Calculated properties

HSE06 run on silicon dangling bond with back bonds to two oxygen atoms and one silicon atom near the interface of SiO2 with Si0.75Ge0.25(110) strained to match the silicon lattice, 1.4 Å into the amorphous SiO2 from interface 1, total charge -1, reaction: Si-H → H in one of that atom's back bonds (remark: one path at one site in one model; the bonds that change differ from those named; the reactants have a lower arrangement; this method missed its lab check) finished: energy of the initial state relative to the neutral passivated site alone and an electron at the conduction edge of Si0.75Ge0.25 = 2.61 eV